First-principles data

Q: What does rev-vdW-DF2 give for one Sb atom on suspended single-layer 1H-TaS2 with two vertically aligned S vacancies, one per face (adsorbed state, relaxed) (remark: the same calculation in r2SCAN+rVV10 missed its lab check)?
A: The distance from the sheet's mid-plane is 2.35 Å.

Q: What does r2SCAN give for an O vacancy in amorphous In-Ga-Zn oxide (In:Ga:Zn = 1:1:2) (162-atom sample no. 5, Fermi level at the conduction band minimum, against ½O2) (remark: a learned potential made the glass; not checked against measurements)?
A: The formation energy of the most favorable site in the +2 charge state is 2.54 eV and the formation energy of the most favorable site in the 0 charge state is 2.63 eV.